Relaxed structures from a DFT study of the reaction O-Ti(NMe2)3* + O3 → O-Ti(NMe2)2(NMeCH2-OOOH)* (oxidant's insertion; following O-H* + Ti(NMe2)4 → O-Ti(NMe2)3* + HNMe2; the grafted Ti is bonded to one O of the surface) on hydroxylated anatase TiO2(001), with 4.7 terminal OH per nm²

They can include metastable forms and reference structures, such as a clean host or a free molecule. Learned potentials proposed many of the starting structures, and made any amorphous part.

A slab (C6H29N3O81Ti37), relaxed in r2SCAN+rVV10 with the first 63 atoms held:
156
Lattice="11.3252 0 0 0 11.3252 0 0 0 30" pbc="T T F"
H 8.209 0.358 6
H 1.219 0.565 6.51
H 5.074 3.08 6.616
O 7.602 0.597 6.709
H 11.316 2.146 6.725
O 0.296 0.587 6.818
O 3.492 0.589 6.821
H 3.692 1.567 6.768
H 7.426 2.144 6.76
O 11.254 3.138 6.788
O 4.137 3.077 6.883
O 7.269 3.125 6.881
O 0.017 5.879 7.621
O 3.733 5.895 7.627
O 7.56 5.909 7.598
O 11.28 9.149 7.622
O 3.805 9.166 7.598
O 7.571 9.197 7.658
Ti 11.31 4.165 8.206
Ti 3.755 10.856 8.22
Ti 7.536 10.867 8.233
Ti 3.772 4.221 8.28
Ti 7.527 4.213 8.252
Ti 11.322 10.812 8.269
Ti -0.001 7.499 8.414
Ti 3.772 7.538 8.405
Ti 7.549 7.511 8.417
O 9.453 11.131 8.65
O 5.666 11.151 8.643
O 1.91 3.917 8.657
O 9.411 4.004 8.693
O 5.644 4.198 8.778
O 5.663 7.532 8.775
O 9.434 7.519 8.785
O 1.884 7.566 8.78
O 1.871 10.9 8.752
O 3.765 3.738 10.233
O 7.541 3.722 10.218
O 11.323 3.737 10.187
O 7.551 11.246 10.197
O 11.315 11.25 10.237
O 3.781 11.277 10.204
O 3.774 7.502 10.328
O 7.546 7.479 10.333
O 11.324 7.494 10.337
Ti 1.874 3.714 10.639
Ti 9.431 3.734 10.633
Ti 5.655 11.305 10.639
Ti 9.438 11.298 10.65
Ti 5.659 3.75 10.664
Ti 1.887 7.501 10.727
Ti 5.658 7.518 10.728
Ti 9.437 7.51 10.728
Ti 1.89 11.271 10.658
O 1.876 1.839 11.058
O 5.665 1.846 11.06
O 9.434 1.844 11.06
O 1.883 5.615 11.093
O 5.657 5.632 11.125
O 9.435 5.617 11.103
O 1.894 9.389 11.119
O 5.66 9.404 11.093
O 9.427 9.398 11.096
O 1.941 3.729 12.648
O 5.663 11.291 12.629
O 9.453 11.287 12.641
O 5.649 3.729 12.687
O 9.374 3.726 12.654
O 1.856 7.504 12.681
O 5.671 7.529 12.696
O 9.439 7.5 12.698
O 1.85 11.293 12.667
Ti 5.658 9.418 13.044
Ti 5.645 1.839 13.092
Ti 9.434 1.846 13.072
Ti 1.897 1.865 13.084
Ti 1.884 5.606 13.077
Ti 5.656 5.595 13.09
Ti 9.432 5.575 13.09
Ti 1.802 9.414 13.073
Ti 9.497 9.401 13.068
O 3.762 9.439 13.434
O 3.77 1.781 13.525
O 7.53 1.814 13.502
O 0.003 1.901 13.454
O 11.308 5.533 13.509
O 3.79 5.665 13.496
O 7.535 5.661 13.516
O 7.558 9.446 13.463
O 11.307 9.384 13.507
O 5.665 1.691 15.048
O 9.425 1.747 14.993
O 1.912 5.849 14.991
O 1.871 9.333 15.014
O 9.421 9.328 15.03
O 5.672 9.398 15.009
O 1.885 1.89 15.076
O 9.4 5.648 15.104
O 5.652 5.749 15.104
Ti 3.741 9.426 15.315
Ti 7.564 9.467 15.348
Ti 0.012 1.575 15.424
Ti 3.773 1.471 15.533
Ti 7.553 1.518 15.468
Ti 0.022 5.883 15.486
Ti 3.772 6.067 15.458
Ti 7.563 6.054 15.477
Ti 11.318 9.359 15.621
O 0.022 11.221 15.75
O 11.269 7.545 15.99
O 3.811 7.737 16.059
O 3.748 11.082 16.088
O 7.576 11.121 16.064
O 7.519 7.736 16.272
O 7.659 2.619 16.888
O 3.855 2.457 17.002
O 10.997 2.459 17.048
H 3.754 3.445 17.039
H 7.557 3.587 17.01
O 0.328 4.908 16.966
O 3.465 5.027 16.978
H 0.121 3.931 17.083
O 7.431 5.337 17.116
H 2.508 4.993 17.171
H 10.059 2.466 17.29
O 1.094 9.478 17.46
O 10.241 9.541 17.475
H 5.554 9.976 17.843
H 5.612 4.133 18.234
Ti 7.188 6.937 18.174
H 9.694 5.742 18.27
O 0.019 9.603 18.252
H 7.199 9.566 18.358
H 3.705 8.473 18.493
C 6.137 9.449 18.611
H 10.711 7.121 18.675
N 5.759 8.05 18.705
H 4.091 6.81 18.937
C 9.876 6.506 19.024
C 4.382 7.851 19.088
N 8.69 7.317 19.246
C 5.957 4.201 19.262
H 6.808 3.51 19.353
N 6.395 5.535 19.568
H 5.979 9.971 19.566
H 5.173 3.865 19.947
H 10.177 6.006 19.954
H 9.672 9.02 19.983
H 4.233 8.115 20.145
C 8.884 8.316 20.27
H 7.968 8.876 20.454
C 6.284 5.873 20.958
H 6.625 6.89 21.139
H 9.193 7.837 21.21
H 5.244 5.772 21.291
H 6.879 5.174 21.561

A slab (C6H29N3O81Ti37), relaxed in r2SCAN+rVV10 with the first 63 atoms held:
156
Lattice="11.3252 0 0 0 11.3252 0 0 0 30" pbc="T T F"
H 8.209 0.358 6
H 1.219 0.565 6.51
H 5.074 3.08 6.616
O 7.602 0.597 6.709
H 11.316 2.146 6.725
O 0.296 0.587 6.818
O 3.492 0.589 6.821
H 3.692 1.567 6.768
H 7.426 2.144 6.76
O 11.254 3.138 6.788
O 4.137 3.077 6.883
O 7.269 3.125 6.881
O 0.017 5.879 7.621
O 3.733 5.895 7.627
O 7.56 5.909 7.598
O 11.28 9.149 7.622
O 3.805 9.166 7.598
O 7.571 9.197 7.658
Ti 11.31 4.165 8.206
Ti 3.755 10.856 8.22
Ti 7.536 10.867 8.233
Ti 3.772 4.221 8.28
Ti 7.527 4.213 8.252
Ti 11.322 10.812 8.269
Ti -0.001 7.499 8.414
Ti 3.772 7.538 8.405
Ti 7.549 7.511 8.417
O 9.453 11.131 8.65
O 5.666 11.151 8.643
O 1.91 3.917 8.657
O 9.411 4.004 8.693
O 5.644 4.198 8.778
O 5.663 7.532 8.775
O 9.434 7.519 8.785
O 1.884 7.566 8.78
O 1.871 10.9 8.752
O 3.765 3.738 10.233
O 7.541 3.722 10.218
O 11.323 3.737 10.187
O 7.551 11.246 10.197
O 11.315 11.25 10.237
O 3.781 11.277 10.204
O 3.774 7.502 10.328
O 7.546 7.479 10.333
O 11.324 7.494 10.337
Ti 1.874 3.714 10.639
Ti 9.431 3.734 10.633
Ti 5.655 11.305 10.639
Ti 9.438 11.298 10.65
Ti 5.659 3.75 10.664
Ti 1.887 7.501 10.727
Ti 5.658 7.518 10.728
Ti 9.437 7.51 10.728
Ti 1.89 11.271 10.658
O 1.876 1.839 11.058
O 5.665 1.846 11.06
O 9.434 1.844 11.06
O 1.883 5.615 11.093
O 5.657 5.632 11.125
O 9.435 5.617 11.103
O 1.894 9.389 11.119
O 5.66 9.404 11.093
O 9.427 9.398 11.096
O 5.668 11.308 12.637
O 9.435 11.285 12.609
O 1.894 3.731 12.67
O 5.588 3.732 12.666
O 9.485 3.723 12.662
O 1.869 7.513 12.68
O 5.688 7.517 12.707
O 9.41 7.501 12.708
O 1.887 11.288 12.657
Ti 1.883 9.413 13.049
Ti 9.455 1.83 13.055
Ti 1.899 1.857 13.089
Ti 5.646 1.854 13.09
Ti 1.867 5.613 13.09
Ti 5.641 5.594 13.096
Ti 9.439 5.571 13.107
Ti 5.736 9.42 13.057
Ti 9.371 9.402 13.053
O 3.788 9.429 13.429
O 11.308 9.414 13.447
O 7.555 9.465 13.442
O 0.022 1.811 13.487
O 3.761 1.796 13.54
O 7.55 1.91 13.463
O 7.533 5.555 13.51
O 11.312 5.646 13.539
O 3.762 5.689 13.506
O 9.461 1.492 14.943
O 5.669 1.805 15.048
O 1.887 5.886 15.028
O 1.89 9.374 15.003
O 5.686 9.459 15.017
O 9.414 9.486 15.028
O 1.864 1.755 15.09
O 5.607 5.588 15.114
O 9.437 5.59 15.119
Ti 3.799 9.442 15.307
Ti 11.31 9.406 15.333
Ti 7.568 1.577 15.416
Ti 0.005 1.411 15.451
Ti 3.781 1.479 15.535
Ti 7.535 5.897 15.455
Ti 11.323 6.027 15.527
Ti 3.77 6.058 15.469
Ti 7.562 9.489 15.571
O 7.525 7.575 15.692
O 3.836 7.742 16.044
O 7.471 11.255 16.015
O 11.256 7.729 16.093
O 0.056 11.067 16.108
O 3.772 11.095 16.094
O 10.933 2.563 16.845
O 7.951 2.661 16.816
O 3.799 2.483 16.998
H 9.964 2.625 16.979
H 3.714 3.472 17.039
H 7.723 3.602 16.989
H 0.072 4.075 17.028
O 0.248 5.059 17.023
O 3.444 5.065 17.029
H 2.487 5.046 17.213
O 7.421 5.186 17.217
O 7.632 9.135 17.484
H 9.375 7.2 17.848
H 5.903 7.757 18.002
H 4.203 7.406 18.428
O 7.628 10.297 18.421
H 5.531 3.578 18.571
H 6.434 2.082 18.757
C 5.217 7.548 18.821
C 9.635 7.209 18.903
Ti 7.26 5.369 18.987
H 10.637 6.774 19.019
H 9.658 8.251 19.241
C 6.092 2.97 19.296
H 5.21 8.426 19.483
N 5.628 6.389 19.565
O 7.618 9.897 19.612
N 8.673 6.46 19.677
N 7.206 3.72 19.863
H 8.484 2.08 20.126
H 5.379 2.674 20.076
H 3.769 5.624 20.083
C 4.688 5.978 20.572
C 8.081 2.929 20.692
H 8.917 3.531 21.051
C 8.87 6.545 21.104
H 5.097 5.173 21.18
H 4.41 6.827 21.207
H 9.882 6.221 21.378
H 8.747 7.584 21.435
H 7.544 2.525 21.561
H 8.146 5.925 21.638

A slab (C6H29N3O81Ti37), relaxed in r2SCAN+rVV10 with the first 63 atoms held:
156
Lattice="11.3252 0 0 0 11.3252 0 0 0 30" pbc="T T F"
H 8.209 0.358 6
H 1.219 0.565 6.51
H 5.074 3.08 6.616
O 7.602 0.597 6.709
H 11.316 2.146 6.725
O 0.296 0.587 6.818
O 3.492 0.589 6.821
H 3.692 1.567 6.768
H 7.426 2.144 6.76
O 11.254 3.138 6.788
O 4.137 3.077 6.883
O 7.269 3.125 6.881
O 0.017 5.879 7.621
O 3.733 5.895 7.627
O 7.56 5.909 7.598
O 11.28 9.149 7.622
O 3.805 9.166 7.598
O 7.571 9.197 7.658
Ti 11.31 4.165 8.206
Ti 3.755 10.856 8.22
Ti 7.536 10.867 8.233
Ti 3.772 4.221 8.28
Ti 7.527 4.213 8.252
Ti 11.322 10.812 8.269
Ti -0.001 7.499 8.414
Ti 3.772 7.538 8.405
Ti 7.549 7.511 8.417
O 9.453 11.131 8.65
O 5.666 11.151 8.643
O 1.91 3.917 8.657
O 9.411 4.004 8.693
O 5.644 4.198 8.778
O 5.663 7.532 8.775
O 9.434 7.519 8.785
O 1.884 7.566 8.78
O 1.871 10.9 8.752
O 3.765 3.738 10.233
O 7.541 3.722 10.218
O 11.323 3.737 10.187
O 7.551 11.246 10.197
O 11.315 11.25 10.237
O 3.781 11.277 10.204
O 3.774 7.502 10.328
O 7.546 7.479 10.333
O 11.324 7.494 10.337
Ti 1.874 3.714 10.639
Ti 9.431 3.734 10.633
Ti 5.655 11.305 10.639
Ti 9.438 11.298 10.65
Ti 5.659 3.75 10.664
Ti 1.887 7.501 10.727
Ti 5.658 7.518 10.728
Ti 9.437 7.51 10.728
Ti 1.89 11.271 10.658
O 1.876 1.839 11.058
O 5.665 1.846 11.06
O 9.434 1.844 11.06
O 1.883 5.615 11.093
O 5.657 5.632 11.125
O 9.435 5.617 11.103
O 1.894 9.389 11.119
O 5.66 9.404 11.093
O 9.427 9.398 11.096
O 5.666 11.308 12.636
O 9.435 11.285 12.608
O 1.889 3.731 12.67
O 5.593 3.733 12.666
O 9.482 3.723 12.662
O 1.868 7.513 12.679
O 5.688 7.516 12.707
O 9.409 7.5 12.708
O 1.887 11.288 12.657
Ti 1.881 9.413 13.05
Ti 9.456 1.829 13.054
Ti 1.898 1.858 13.089
Ti 5.646 1.854 13.089
Ti 1.866 5.613 13.09
Ti 5.641 5.594 13.097
Ti 9.438 5.57 13.108
Ti 5.734 9.42 13.056
Ti 9.37 9.402 13.054
O 3.786 9.428 13.429
O 11.307 9.414 13.448
O 7.553 9.466 13.441
O 0.022 1.811 13.486
O 3.761 1.799 13.539
O 7.55 1.908 13.462
O 7.532 5.556 13.513
O 11.311 5.647 13.539
O 3.761 5.687 13.506
O 9.46 1.483 14.94
O 5.67 1.804 15.048
O 1.886 5.893 15.024
O 1.888 9.373 15.004
O 5.685 9.459 15.016
O 9.412 9.487 15.029
O 1.864 1.755 15.09
O 5.606 5.588 15.116
O 9.438 5.587 15.121
Ti 3.797 9.443 15.307
Ti 11.306 9.407 15.335
Ti 7.568 1.577 15.413
Ti 0.003 1.41 15.451
Ti 3.78 1.481 15.534
Ti 7.536 5.896 15.46
Ti 11.322 6.028 15.527
Ti 3.769 6.059 15.469
Ti 7.558 9.49 15.571
O 7.529 7.574 15.691
O 3.838 7.743 16.044
O 7.472 11.255 16.016
O 11.253 7.729 16.094
O 0.053 11.066 16.111
O 3.771 11.097 16.092
O 10.928 2.567 16.838
O 7.96 2.67 16.802
O 3.8 2.488 16.995
H 9.959 2.633 16.968
H 3.707 3.477 17.039
H 7.725 3.608 16.989
H 0.075 4.075 17.026
O 0.26 5.058 17.021
O 3.425 5.068 17.028
H 2.464 5.045 17.193
O 7.42 5.184 17.223
O 7.61 9.133 17.485
H 9.406 7.178 17.867
H 5.92 7.846 18.116
H 4.19 7.468 18.388
O 7.581 10.296 18.421
H 5.599 3.405 18.533
H 6.596 1.991 18.847
C 9.602 7.24 18.933
C 5.175 7.563 18.86
Ti 7.244 5.382 18.991
H 10.599 6.827 19.131
H 9.592 8.298 19.222
C 6.167 2.883 19.314
N 5.532 6.337 19.517
H 5.121 8.372 19.602
O 7.567 9.895 19.612
H 3.676 5.452 19.742
N 8.603 6.515 19.684
N 7.201 3.739 19.883
H 5.447 2.577 20.084
H 8.548 2.199 20.344
C 4.503 5.811 20.371
C 8.06 3.058 20.821
H 4.878 4.982 20.968
H 4.101 6.597 21.021
C 8.717 6.668 21.116
H 8.836 3.73 21.191
H 8.565 7.719 21.391
H 9.712 6.365 21.465
H 7.965 6.067 21.635
H 7.487 2.681 21.679

A slab (C6H29N3O81Ti37), relaxed in r2SCAN+rVV10 with the first 63 atoms held:
156
Lattice="11.3252 0 0 0 11.3252 0 0 0 30" pbc="T T F"
H 8.209 0.358 6
H 1.219 0.565 6.51
H 5.074 3.08 6.616
O 7.602 0.597 6.709
H 11.316 2.146 6.725
O 0.296 0.587 6.818
O 3.492 0.589 6.821
H 3.692 1.567 6.768
H 7.426 2.144 6.76
O 11.254 3.138 6.788
O 4.137 3.077 6.883
O 7.269 3.125 6.881
O 0.017 5.879 7.621
O 3.733 5.895 7.627
O 7.56 5.909 7.598
O 11.28 9.149 7.622
O 3.805 9.166 7.598
O 7.571 9.197 7.658
Ti 11.31 4.165 8.206
Ti 3.755 10.856 8.22
Ti 7.536 10.867 8.233
Ti 3.772 4.221 8.28
Ti 7.527 4.213 8.252
Ti 11.322 10.812 8.269
Ti -0.001 7.499 8.414
Ti 3.772 7.538 8.405
Ti 7.549 7.511 8.417
O 9.453 11.131 8.65
O 5.666 11.151 8.643
O 1.91 3.917 8.657
O 9.411 4.004 8.693
O 5.644 4.198 8.778
O 5.663 7.532 8.775
O 9.434 7.519 8.785
O 1.884 7.566 8.78
O 1.871 10.9 8.752
O 3.765 3.738 10.233
O 7.541 3.722 10.218
O 11.323 3.737 10.187
O 7.551 11.246 10.197
O 11.315 11.25 10.237
O 3.781 11.277 10.204
O 3.774 7.502 10.328
O 7.546 7.479 10.333
O 11.324 7.494 10.337
Ti 1.874 3.714 10.639
Ti 9.431 3.734 10.633
Ti 5.655 11.305 10.639
Ti 9.438 11.298 10.65
Ti 5.659 3.75 10.664
Ti 1.887 7.501 10.727
Ti 5.658 7.518 10.728
Ti 9.437 7.51 10.728
Ti 1.89 11.271 10.658
O 1.876 1.839 11.058
O 5.665 1.846 11.06
O 9.434 1.844 11.06
O 1.883 5.615 11.093
O 5.657 5.632 11.125
O 9.435 5.617 11.103
O 1.894 9.389 11.119
O 5.66 9.404 11.093
O 9.427 9.398 11.096
O 1.942 3.728 12.648
O 5.652 11.296 12.629
O 9.448 11.286 12.614
O 5.666 3.733 12.688
O 9.382 3.725 12.669
O 1.855 7.503 12.687
O 5.666 7.527 12.696
O 9.442 7.502 12.702
O 1.86 11.296 12.667
Ti 5.642 9.42 13.038
Ti 9.476 9.405 13.042
Ti 5.656 1.845 13.097
Ti 9.439 1.834 13.067
Ti 1.908 1.865 13.087
Ti 1.895 5.603 13.081
Ti 5.668 5.602 13.101
Ti 9.439 5.576 13.108
Ti 1.798 9.412 13.071
O 3.742 9.433 13.428
O 7.545 9.445 13.432
O 3.778 1.798 13.535
O 7.542 1.815 13.5
O 0.011 1.886 13.47
O 11.316 5.549 13.507
O 3.806 5.676 13.503
O 11.296 9.407 13.479
O 7.543 5.685 13.558
O 9.446 1.516 14.963
O 1.927 5.784 14.995
O 1.848 9.355 15.031
O 5.645 9.416 14.989
O 9.423 9.459 15.003
O 5.679 1.685 15.054
O 1.887 1.882 15.08
O 9.424 5.635 15.121
O 5.656 5.709 15.137
Ti 3.714 9.43 15.31
Ti 7.529 9.437 15.32
Ti 0.024 1.516 15.428
Ti 7.564 1.427 15.46
Ti 3.783 1.476 15.54
Ti 0.037 5.897 15.484
Ti 7.565 6.038 15.517
Ti 3.787 6.052 15.473
Ti 11.248 9.393 15.565
O 0.04 7.574 15.94
O 0.169 11.186 15.938
O 3.791 7.735 16.049
O 7.565 7.728 16.056
O 3.733 11.088 16.085
O 7.51 11.076 16.112
O 7.818 2.524 16.871
O 10.896 2.526 16.932
H 7.669 3.495 16.934
O 3.872 2.464 17.01
O 0.33 4.957 17.008
O 3.469 5.035 17.007
H 9.932 2.555 17.068
H 3.792 3.454 17.055
H 0.1 3.984 17.061
O 7.493 5.141 17.14
H 2.508 4.982 17.177
O 10.658 9.25 17.478
H 6.188 7.735 18.099
O 10.203 10.443 18.158
H 4.449 7.483 18.266
H 10.118 5.757 18.396
H 10.104 7.54 18.357
O 9.026 10.302 18.606
C 5.393 7.498 18.815
Ti 7.217 5.362 18.93
H 6.582 1.967 19.029
C 9.953 6.644 19.005
H 5.483 3.327 19.201
H 8.89 2.217 19.33
N 5.641 6.22 19.463
N 8.646 6.683 19.572
H 5.358 8.307 19.558
C 6.338 2.822 19.667
H 3.64 5.619 19.671
N 7.483 3.714 19.775
H 10.724 6.716 19.782
H 8.495 8.71 19.93
C 8.735 3.039 20.039
H 9.573 3.735 19.96
C 4.535 5.783 20.285
C 8.432 7.757 20.492
H 6.019 2.465 20.653
H 4.78 4.858 20.807
H 4.297 6.546 21.037
H 7.458 7.679 20.968
H 8.742 2.62 21.054
H 9.23 7.792 21.243

A slab (C6H29N3O81Ti37), relaxed in r2SCAN+rVV10 with the first 63 atoms held:
156
Lattice="11.3252 0 0 0 11.3252 0 0 0 30" pbc="T T F"
H 8.209 0.358 6
H 1.219 0.565 6.51
H 5.074 3.08 6.616
O 7.602 0.597 6.709
H 11.316 2.146 6.725
O 0.296 0.587 6.818
O 3.492 0.589 6.821
H 3.692 1.567 6.768
H 7.426 2.144 6.76
O 11.254 3.138 6.788
O 4.137 3.077 6.883
O 7.269 3.125 6.881
O 0.017 5.879 7.621
O 3.733 5.895 7.627
O 7.56 5.909 7.598
O 11.28 9.149 7.622
O 3.805 9.166 7.598
O 7.571 9.197 7.658
Ti 11.31 4.165 8.206
Ti 3.755 10.856 8.22
Ti 7.536 10.867 8.233
Ti 3.772 4.221 8.28
Ti 7.527 4.213 8.252
Ti 11.322 10.812 8.269
Ti -0.001 7.499 8.414
Ti 3.772 7.538 8.405
Ti 7.549 7.511 8.417
O 9.453 11.131 8.65
O 5.666 11.151 8.643
O 1.91 3.917 8.657
O 9.411 4.004 8.693
O 5.644 4.198 8.778
O 5.663 7.532 8.775
O 9.434 7.519 8.785
O 1.884 7.566 8.78
O 1.871 10.9 8.752
O 3.765 3.738 10.233
O 7.541 3.722 10.218
O 11.323 3.737 10.187
O 7.551 11.246 10.197
O 11.315 11.25 10.237
O 3.781 11.277 10.204
O 3.774 7.502 10.328
O 7.546 7.479 10.333
O 11.324 7.494 10.337
Ti 1.874 3.714 10.639
Ti 9.431 3.734 10.633
Ti 5.655 11.305 10.639
Ti 9.438 11.298 10.65
Ti 5.659 3.75 10.664
Ti 1.887 7.501 10.727
Ti 5.658 7.518 10.728
Ti 9.437 7.51 10.728
Ti 1.89 11.271 10.658
O 1.876 1.839 11.058
O 5.665 1.846 11.06
O 9.434 1.844 11.06
O 1.883 5.615 11.093
O 5.657 5.632 11.125
O 9.435 5.617 11.103
O 1.894 9.389 11.119
O 5.66 9.404 11.093
O 9.427 9.398 11.096
O 1.885 11.286 12.648
O 5.651 11.296 12.624
O 9.444 11.29 12.624
O 1.885 3.727 12.674
O 5.663 3.728 12.69
O 9.423 3.724 12.68
O 1.885 7.513 12.665
O 5.666 7.518 12.699
O 9.422 7.505 12.696
Ti 1.885 9.412 13.038
Ti 5.655 9.418 13.028
Ti 9.437 9.409 13.026
Ti 5.657 1.845 13.103
Ti 9.44 1.848 13.095
Ti 1.889 1.854 13.094
Ti 1.879 5.612 13.092
Ti 5.666 5.595 13.124
Ti 9.422 5.584 13.129
O 3.77 9.417 13.435
O 7.547 9.436 13.416
O 11.324 9.393 13.432
O 3.772 1.834 13.533
O 7.551 1.822 13.534
O 11.323 1.835 13.515
O 3.775 5.622 13.535
O 11.315 5.601 13.546
O 7.536 5.605 13.577
O 1.873 1.607 15.039
O 5.669 1.592 15.042
O 9.444 1.572 15.037
O 1.89 6.082 14.978
O 1.882 9.393 14.999
O 5.665 9.444 14.978
O 9.433 9.444 14.974
O 5.627 5.787 15.126
O 9.442 5.791 15.103
Ti 7.548 9.423 15.328
Ti 3.772 9.425 15.356
Ti 11.319 9.398 15.353
Ti 0.009 1.391 15.491
Ti 3.773 1.41 15.52
Ti 7.548 1.409 15.501
Ti 0.007 6.087 15.506
Ti 3.761 6.112 15.485
Ti 7.546 6.041 15.573
O 3.825 7.78 16.149
O 7.568 7.762 16.073
O 7.559 11.06 16.149
O 11.314 11.051 16.14
O 11.266 7.777 16.162
O 3.769 11.04 16.165
O 3.756 2.472 16.912
O 11.305 2.503 16.933
O 0.332 5.031 16.904
O 3.345 5.009 16.907
O 7.609 2.476 16.961
H 3.627 3.461 16.956
H 7.581 3.473 16.99
H 0.169 4.04 16.963
H 2.387 5.026 17.107
O 7.522 5.1 17.078
H 10.694 2.299 17.679
H 5.994 8.795 18.053
H 8.604 2.043 18.231
H 5.314 4.037 18.187
H 7.641 8.368 18.552
O 9.405 1.932 18.826
O 9.63 4.199 18.848
H 4.109 7.409 18.875
C 6.595 8.357 18.863
H 5.646 2.487 18.956
Ti 7.353 5.56 18.966
C 5.442 3.546 19.154
H 10.845 5.762 19.176
N 6.154 7.013 19.179
C 4.782 7.002 19.642
O 9.3 3.005 19.701
H 4.483 3.617 19.688
C 10.04 5.244 19.722
H 6.494 9.014 19.739
N 6.517 4.169 19.897
H 4.462 5.988 19.874
N 8.903 6.081 19.973
H 9.98 7.847 20.42
H 4.669 7.618 20.545
H 10.461 4.801 20.637
C 9.201 7.196 20.842
H 8.306 7.794 21.002
H 6.969 2.51 21.109
C 6.738 3.581 21.194
H 7.568 4.073 21.699
H 5.84 3.678 21.82
H 9.558 6.85 21.822

A slab (C6H29N3O81Ti37), relaxed in r2SCAN+rVV10 with the first 63 atoms held:
156
Lattice="11.3252 0 0 0 11.3252 0 0 0 30" pbc="T T F"
H 8.209 0.358 6
H 1.219 0.565 6.51
H 5.074 3.08 6.616
O 7.602 0.597 6.709
H 11.316 2.146 6.725
O 0.296 0.587 6.818
O 3.492 0.589 6.821
H 3.692 1.567 6.768
H 7.426 2.144 6.76
O 11.254 3.138 6.788
O 4.137 3.077 6.883
O 7.269 3.125 6.881
O 0.017 5.879 7.621
O 3.733 5.895 7.627
O 7.56 5.909 7.598
O 11.28 9.149 7.622
O 3.805 9.166 7.598
O 7.571 9.197 7.658
Ti 11.31 4.165 8.206
Ti 3.755 10.856 8.22
Ti 7.536 10.867 8.233
Ti 3.772 4.221 8.28
Ti 7.527 4.213 8.252
Ti 11.322 10.812 8.269
Ti -0.001 7.499 8.414
Ti 3.772 7.538 8.405
Ti 7.549 7.511 8.417
O 9.453 11.131 8.65
O 5.666 11.151 8.643
O 1.91 3.917 8.657
O 9.411 4.004 8.693
O 5.644 4.198 8.778
O 5.663 7.532 8.775
O 9.434 7.519 8.785
O 1.884 7.566 8.78
O 1.871 10.9 8.752
O 3.765 3.738 10.233
O 7.541 3.722 10.218
O 11.323 3.737 10.187
O 7.551 11.246 10.197
O 11.315 11.25 10.237
O 3.781 11.277 10.204
O 3.774 7.502 10.328
O 7.546 7.479 10.333
O 11.324 7.494 10.337
Ti 1.874 3.714 10.639
Ti 9.431 3.734 10.633
Ti 5.655 11.305 10.639
Ti 9.438 11.298 10.65
Ti 5.659 3.75 10.664
Ti 1.887 7.501 10.727
Ti 5.658 7.518 10.728
Ti 9.437 7.51 10.728
Ti 1.89 11.271 10.658
O 1.876 1.839 11.058
O 5.665 1.846 11.06
O 9.434 1.844 11.06
O 1.883 5.615 11.093
O 5.657 5.632 11.125
O 9.435 5.617 11.103
O 1.894 9.389 11.119
O 5.66 9.404 11.093
O 9.427 9.398 11.096
O 5.657 11.301 12.626
O 9.433 11.283 12.607
O 1.882 3.727 12.672
O 5.654 3.729 12.69
O 9.435 3.723 12.684
O 1.885 7.509 12.675
O 5.672 7.522 12.698
O 9.412 7.507 12.696
O 1.893 11.293 12.655
Ti 1.885 9.413 13.037
Ti 5.664 9.419 13.031
Ti 9.426 9.404 13.029
Ti 5.66 1.848 13.108
Ti 9.438 1.835 13.074
Ti 1.9 1.86 13.099
Ti 1.883 5.61 13.098
Ti 5.671 5.598 13.124
Ti 9.406 5.582 13.13
O 3.774 9.429 13.424
O 11.318 9.408 13.426
O 7.546 9.451 13.432
O 0.008 1.821 13.5
O 7.554 1.849 13.52
O 3.776 5.631 13.532
O 11.306 5.626 13.543
O 3.77 1.834 13.553
O 7.535 5.615 13.577
O 9.455 1.414 14.966
O 5.682 1.608 15.048
O 1.883 5.964 15.007
O 1.881 9.377 14.984
O 5.661 9.432 14.982
O 9.433 9.435 14.983
O 1.863 1.692 15.083
O 5.632 5.8 15.121
O 9.431 5.784 15.116
Ti 3.772 9.429 15.338
Ti 11.319 9.389 15.342
Ti 0.003 1.364 15.45
Ti 7.546 9.444 15.358
Ti 3.785 1.436 15.544
Ti 7.569 1.423 15.484
Ti 0.001 6.067 15.491
Ti 3.772 6.086 15.491
Ti 7.537 6.069 15.603
O 11.277 7.744 16.133
O 3.78 7.766 16.095
O 7.555 7.787 16.135
O 0.04 11.029 16.13
O 3.75 11.055 16.139
O 7.538 11.063 16.172
O 10.999 2.524 16.847
O 7.829 2.595 16.792
H 7.663 3.565 16.943
H 0.142 3.988 16.884
O 0.232 4.991 16.939
O 3.438 5.003 16.95
O 3.845 2.465 16.964
H 3.765 3.458 17.033
H 10.066 2.56 17.124
O 7.477 5.168 17.12
H 2.509 5.025 17.239
H 10.405 5.034 18.095
H 9.553 7.376 18.211
H 6.156 8.101 18.236
H 4.414 7.846 18.409
H 5.906 3.216 18.667
O 9.677 4.953 18.777
C 5.38 7.742 18.914
Ti 7.345 5.622 19.032
N 5.611 6.361 19.297
C 9.534 7.502 19.298
H 7.034 2.089 19.429
H 3.566 5.899 19.479
H 9.825 8.534 19.538
C 6.406 2.971 19.608
O 10.689 6.766 19.836
N 8.293 7.125 19.827
H 5.37 8.398 19.798
O 10.323 5.386 19.985
N 7.189 4.087 20.094
C 4.496 5.848 20.06
H 5.626 2.693 20.332
H 4.664 4.813 20.35
H 4.338 6.442 20.972
C 7.988 7.662 21.141
H 8.02 8.759 21.139
H 8.497 3.008 21.334
C 7.8 3.856 21.38
H 6.987 7.351 21.443
H 8.364 4.732 21.701
H 8.696 7.307 21.901
H 7.041 3.626 22.141
